Computed values

## SrCoGe2 (R-3m), (11-20) surface, 4.0 Å film
PET-OMat-S (machine-learned potential) results
surface energy: 0.8 J/m²

## FeSi (Pm-3m), Ti at the Si position, site fraction 1/16
r2SCAN+SOC results
remark: doubtful: the average over energy may be far from the value at the Fermi level itself, and can even change the other way
density of states within about 0.4 eV of the Fermi level: 0.475 states/eV per atom

## Ga3ZnCo4 (11-20) surface (R-3m), t_film = 10.0 Å
SG4 results
calculated band gap: 0.0 eV

## AgRuZrSc (110) surface (P4mm), t_film = 6.7 Å
HSEsol+SOC results
work function: 4.0 eV

## Au5SiSb (P4/mmm)
DFT (r2SCAN) results
lattice constant a: 4.292 Å
lattice constant c: 7.141 Å

## MoTa2N3 (010) surface (Pmc21), t_film = 8.9 Å
HISS results
calculated band gap: 0.0 eV

## Pb6SeS3Te2 (C2)
DFT (LDA) results
remark: doubtful: it includes the strain energy of another functional's geometry
energy of mixing from Pb3S2Te and Pb3Se2Te in the Immm structure: 1.081 meV/atom

## MnZnCr4S8 (F-43m)
PBEsol+U results
largest spin moment on one atom: 4.457 μB

## Zr4RuRh (P4/mmm), (101) surface, 6.2 Å film
DFT (r2SCAN) results
mean distance to the nearest neighbour: 2.588 Å
distance between the film's outermost nuclei: 5.307 Å
shortest distance between two atoms: 2.465 Å

## Pt2YbB (P6222)
DFT-PBEsol results
energy of formation: -0.9 eV per atom

## wolframite-type TaScO4, Se at the Ta position, site fraction 1/4
WC results
remark: doubtful: it includes the strain energy of another functional's geometry
substitution energy: 10.4 eV

## AlPt2CaGe (100) surface (P4/nmm), t_film = 6.1 Å
hybrid DFT (HSE06) results
remark: doubtful: it includes the strain energy of another functional's geometry
surface energy: 1.1 J/m²